DFT results

hexagonal TiPt<sub>6</sub>Ge<sub>6</sub> (P6/mmm, #191) by DFT-r2SCAN → total magnetic moment per atom 0.09 Bohr magnetons per atom
orthorhombic Ti<sub>5</sub>Ga<sub>6</sub> (Cmmm, #65) by MACE-MPA-0 (machine-learned potential) → bulk modulus 120 GPa
rock salt NpSe by DFT (LDA) → total magnetic moment per atom 2.00 Bohr magnetons per atom
orthorhombic Ca<sub>4</sub>BiTe<sub>2</sub>Br (Cmme, #67) by DFT-PBEsol → formation energy per atom -1.50 eV/atom
tetragonal Co<sub>4</sub>PtSi<sub>5</sub> (P4/m, #83) by PBEsol+SOC → N(E) within ~0.2 eV of E<sub>F</sub> 0.668 states/eV per atom, largest atomic spin magnetic moment 0.291 μ_B, largest absolute orbital contribution to an atom's magnetic moment 0.005 μ_B
tetragonal Zn<sub>3</sub>SnSe<sub>4</sub> (I-42m, #121) by DFT-PBEsol → formation energy per atom -0.46 eV/atom
monoclinic NaHg<sub>2</sub>GaSe<sub>3</sub>S (Cm, #8) by DFT (LDA) → hole effective mass m<sub>h</sub>* harmonically averaged over directions 0.193 m0
trigonal ZrSeTe (P3m1, #156), under biaxial strain of +2.4% in the (0001) plane by DFT (LDA) → calculated energy band gap 0.00 eV
rock salt ZnO, uniaxially strained by +0.75% along [001] by sX-LDA → calculated lowest direct bandgap 3.753 eV; vs observed: unstrained ZnO (P63mc): band gap = 3.2 eV (300 K)
monoclinic Ga<sub>3</sub>Al<sub>2</sub>N<sub>2</sub>Sb<sub>3</sub> (Cm, #8) by DFT-HSE06 → calculated energy band gap 0.00 eV
MgSn3 (P4/mmm) by DFT-PBEsol → N(E) within ~0.4 eV of E<sub>F</sub> 0.486 states/eV per atom, highest zone-center phonon frequency of the computed cell 151.2 cm^-1
monoclinic NaLiLuSbS<sub>4</sub> (P2/m, #10) by DFT (LDA) (remark: doubtful: it includes the strain energy of another functional's geometry) → formation energy per atom -1.35 eV/atom